Calculated properties

With HSE, we obtain for alpha-Mg<sub>2</sub>C<sub>3</sub> (-1.2% biaxial strain in the (001) plane) a computed energy band gap of 2.60 eV.
Calculations on BeAgVO4 (space group I-4) with r2SCAN-L yield a computed energy band gap of 2.18 eV.
Calculations on Si<sub>3</sub>GeS<sub>4</sub>Se<sub>4</sub> (space group P1) with HSE yield a computed energy band gap of 3.14 eV.
Calculations on gamma-TiCu (+2.4% biaxial strain in the (100) plane) with DFT-LDA yield a computed energy band gap of 0.00 eV.
With r2SCAN+rVV10, we obtain for SrNiSn2Si (space group I4mm) a computed energy band gap of 0.00 eV.
Calculations on LaY<sub>3</sub>Pd<sub>4</sub>O<sub>10</sub> (space group Pm) (-1.2% biaxial strain in the (001) plane) with HSE yield a computed energy band gap of 3.03 eV.
Calculations on YZrP<sub>2</sub> (space group R-3m) with GGA-PBEsol yield a computed energy band gap of 0.00 eV.
With HSE, we obtain for Ba<sub>3</sub>SrZn<sub>2</sub>S<sub>6</sub> (space group Cm) a computed energy band gap of 3.03 eV.
With B3PW91, we obtain for Ge2TeS2Se (space group Cm) a computed energy band gap of 1.75 eV.
Calculations on Ca<sub>4</sub>TeSF<sub>4</sub> (space group C2/m) (on the lattice of Ca4SeSF4) with HSE yield a computed energy band gap of 3.21 eV.
When AlN (wurtzite, P63mc) at ambient pressure is measured, the band gap is 5.9 eV (300 K). Calculations on AlN (space group P4<sub>2</sub>/mnm) (at 12 GPa) with GGA-PBEsol yield a computed energy band gap of 4.10 eV.
With GGA-PBEsol, we obtain for In2Al2N3Sb (space group Pmm2) a computed energy band gap of 0.00 eV.
With GGA-PBEsol, we obtain for CdHOBr (space group P6<sub>3</sub>mc) (+4.5% biaxial strain in the (0001) plane) a computed energy band gap of 1.61 eV.
Calculations on La<sub>2</sub>Rh (space group R-3m) with vdW-DF-C09 yield a computed energy band gap of 0.00 eV.
With DD-PBE0, we obtain for ZnC<sub>4</sub>H<sub>4</sub>Se<sub>4</sub> (space group C2) a computed energy band gap of 3.32 eV.
Calculations on GeSbSe<sub>3</sub> (space group R3m) with rVV10 yield a computed energy band gap of 0.00 eV.